Computed values

Formula  Symmetry  Functional  Remark  Theoretical bandgap with any SOC correction, minus the depth of the hole polaron level [eV]
orthorhombic Tl₃F₅ (thallium fluoride)  Pnma, no. 62  derived from HSE06, and from the study of self-trapping (r2SCAN, with the carrier's self-interaction removed), with any spin-orbit correction  -  1.02
triclinic In(SeO₃)(OH)  P1̄, no. 2  derived from HSE06, and from the study of self-trapping (r2SCAN, with the carrier's self-interaction removed), with any spin-orbit correction  -  3.20
double perovskite tricalcium tungstate  -  derived from HSE06, and from the study of self-trapping (r2SCAN, with the carrier's self-interaction removed), with any spin-orbit correction  -  2.46
triclinic Zr₃SnO₈ (zirconium tin oxide)  P1, no. 1  derived from HSE06, and from the study of self-trapping (r2SCAN, with the carrier's self-interaction removed), with any spin-orbit correction  -  3.36
monoclinic Mg₄ZnO₅ (magnesium zinc oxide)  C2/m, no. 12  derived from HSE06, and from the study of self-trapping (r2SCAN+rVV10, with the carrier's self-interaction removed), with any spin-orbit correction  -  3.85
SmBi3O4Cl4  P4mm  derived from HSE06, and from the study of self-trapping (r2SCAN, with the carrier's self-interaction removed), with any spin-orbit correction  4f levels left out  2.51
tetragonal Zn₂GeS₄  I4̄2m, no. 121  derived from HSE06, and from the study of self-trapping (r2SCAN, with the carrier's self-interaction removed), with any spin-orbit correction  -  2.97
orthorhombic perovskite yttrium scandate  -  derived from HSE06, and from the study of self-trapping (r2SCAN, with the carrier's self-interaction removed), with any spin-orbit correction  -  4.50
tetragonal Ba₃Zr₂O₇ (barium zirconium oxide)  I4/mmm, no. 139  derived from HSE06, and from the study of self-trapping (r2SCAN, with the carrier's self-interaction removed), with any spin-orbit correction  -  3.09
monoclinic Ba₂ZnO₃ (barium zinc oxide)  C2/c, no. 15  derived from HSE06, and from the study of self-trapping (r2SCAN+rVV10, with the carrier's self-interaction removed), with any spin-orbit correction  -  3.65
MgGa2SiN4  I-42m  derived from HSE06, and from the study of self-trapping (r2SCAN, with the carrier's self-interaction removed), with any spin-orbit correction  -  3.49
Bi2Te2O7  C2/m  derived from HSE06, and from the study of self-trapping (r2SCAN, with the carrier's self-interaction removed), with any spin-orbit correction  -  1.89